First-principles data

Ag1 Au1 Cl6 (P312, No. 149) | DFT (LDA) | calculated band gap 0.00 eV
La2 Pd9 Sr1 (R3̄m, No. 166), pressure: 8 GPa | DFT-PBEsol | calculated band gap 0.00 eV
Ti2AlC MAX phase (P63/mmc), -1% uniaxial strain along [0001] | DFT-HSE06 | calculated band gap 0.00 eV [measured: unstrained Ti2AlC (MAX phase, P63/mmc): band gap 0 eV (a metal, no gap)]
Ba2Bi2O7 (C2/m), -3.6% biaxial strain in the (010) plane | evGW0@r2SCAN | calculated band gap 3.24 eV
C₂₈H₁₈P₆ (P1̄, No. 2) | N12-SX | calculated band gap 1.90 eV
CoPtPd2Si5 (P3m1), +3% uniaxial strain along [0001] | HSEsol+SOC | calculated band gap 0.00 eV
Y4Au4SiGe3 (Cm), +2.4% biaxial strain in the (010) plane, other dimensions held | DFT-HSE06 | calculated band gap 0.00 eV
Bi1 Ca2 O6 Sc1 (Fm3̄m, No. 225) | WC | calculated band gap 2.56 eV
Ag3 K1 Li1 Na1 P2 (R3m, No. 160), lattice fixed to that of KNaLiAu₃P₂ | DFT-r2SCAN | calculated band gap 0.75 eV
ordered K₂CuAs₀.₅Sb₀.₅ (Amm2, No. 38), -1% axial strain in the [100] direction | mTASK | calculated band gap 2.15 eV
Cd1 O6 Pb3 Zn2 (Cmm2, No. 35) | rev-vdW-DF2 | calculated band gap 0.91 eV
Cr1 Mo5 Ta6 (Immm, No. 71), ε_biax = +3% in the (010) plane | DFT-HSE06 | calculated band gap 0.00 eV
Au1 Cu3 Pd1 (Cm, No. 8), pressure: 8 GPa | DFT-PBEsol | calculated band gap 0.00 eV
Ag2 Ni5 Sb1 (I4/mmm, No. 139) | PBEsol+DMFT | calculated band gap 0.00 eV
lead zinc tungstate (Fm3̄m, No. 225) | HSE12s | calculated band gap 3.78 eV
C₈H₂₆Al₂N₄ (P1̄, No. 2), pressure: 1.5 GPa | GW (G₀W₀@r2SCAN) | calculated band gap 6.19 eV
C4 N4 Ni1 Zn1 (P4₂/mcm, No. 132), pressure: 6 GPa | DFT-r2SCAN | calculated band gap 2.99 eV
Au1 Br2 I3 Tl2 (P1̄, No. 2) | LC-ωPBE | calculated band gap 4.77 eV
Hf3 Nb3 Pt2 (Pmm2, No. 25), -1.5% axial strain in the [010] direction | DFT-HSE06 | calculated band gap 0.00 eV
Ti2WAl2 (C2/m), at 5 GPa | HSEsol | calculated band gap 0.00 eV
Pb3 Se2 Sn2 Te3 (Imm2, No. 44) | DFT-HSE06 | calculated band gap 0.29 eV
Pb1 Se5 Zn4 (I4̄m2, No. 119) | DFT-HSE06 | calculated band gap 1.75 eV
In4 N1 Sb3 (I4̄2m, No. 121) | DFT-HSE06 | calculated band gap 0.00 eV
Al2 Au1 Cu1 S4 (I4̄, No. 82), pressure: 2 GPa | GW (G₀W₀@r2SCAN) | calculated band gap 2.29 eV
Ba1 Li4 Sb2 (R3̄m, No. 166), strained +4.5% in shear between [0001] and [112̄0] | DFT-HSE06 | calculated band gap 0.94 eV
Nb3Mo2WC2N4 (Cm) | DFT-HSE06 | calculated band gap 0.00 eV
Pb4AsSbBr2 (P2/m) | DFT-HSE06 | calculated band gap 0.00 eV
Hf4 S9 Se1 Sn1 (P3m1, No. 156) | HSE03 | calculated band gap 1.04 eV
ordered Mg₀.₂Hg₀.₈S₀.₈Se₀.₂ (Imm2, No. 44) | DFT-HSE06 | calculated band gap 0.79 eV
F6 Mn1 Zn1 (P312, No. 149) | DFT-HSE06 | calculated band gap 4.58 eV
alpha-CF4 (C2/c), at 8 GPa | MN12-SX | calculated band gap 13.20 eV
Ag3 Br3 Cs2 I2 (C2/m, No. 12) | DD-RSH-CAM | calculated band gap 4.79 eV